1. CaZnSi (P-6m2, No. 187), (0001) surface: r²SCAN work function 1.5 eV
2. BiTh2N2 (I4/mmm, No. 139), (103) surface: r²SCAN work function 3.2 eV
3. Yb2MgSi2 (P4/mbm, No. 127), (100) surface: r2SCAN+rVV10 work function 3.9 eV
4. Zr2ReTc (Fm-3m, No. 225), (110) surface: r2SCAN+rVV10 work function 4.4 eV
5. CuZnS2 (I-42d, No. 122), (102) surface: r²SCAN work function 6.0 eV
6. CsCl-type YIn, (111) surface: PBE work function 3.6 eV
7. L10 PtHg, (111) surface: PBE work function 4.4 eV
8. Ba2ThC6 (P2_1/c, No. 14), (100) surface: r2SCAN+rVV10 work function 3.6 eV